Computed values

According to r²SCAN, the 197Au Mössbauer resonance in In4AuPt3Ba2 [P-4m2, tetragonal] has a quadrupole splitting (QS) at the Au site of 2.49 mm/s, a zz component of the Au electric-field-gradient tensor in its principal axis system of 23.5 ×10²¹ V/m² and an EFG asymmetry (Au) of 0.00.

At the r²SCAN level, the 193Ir Mössbauer spectrum of HfIr3B4 [P63/m] shows a quadrupole splitting (QS) at the Ir site of 1.72 mm/s, a zz component of the Ir electric-field-gradient tensor in its principal axis system of 10.8 ×10²¹ V/m² and an EFG asymmetry (Ir) of 0.48.

At the r²SCAN level, the 193Ir Mössbauer spectrum of Ti3IrCu2 [Cmmm] shows a quadrupole splitting (QS) at the Ir site of -1.64 mm/s, a zz component of the Ir electric-field-gradient tensor in its principal axis system of -9.66 ×10²¹ V/m² and an EFG asymmetry (Ir) of 0.80.

According to r²SCAN, the 193Ir Mössbauer spectrum of La2Ru3Ir [R-3m] has a quadrupole splitting (QS) at the Ir site of -3.85 mm/s, a zz component of the Ir electric-field-gradient tensor in its principal axis system of -25.0 ×10²¹ V/m² and an EFG asymmetry (Ir) of 0.00.